First-principles data

Formula  System  Method  Remark  Specific surface energy (mean of both faces) [J/m²]  Relative energy ΔE referenced to monoclinic P21/c bulk [meV per cation]  Absolute electrostatic potential energy difference between the vacuum regions on either side of the slab [eV]
free-standing (010) slab of antipolar orthorhombic (Pbca) HfO₂ with 5 cation layers  indexed on a 10.0 × 5.2 × 5.0 Å cell, bare  r2SCAN on r2SCAN+rVV10 geometries  not checked against measurements; it may have no barrier to the lower form; only metastable  2.0  658.2  0.00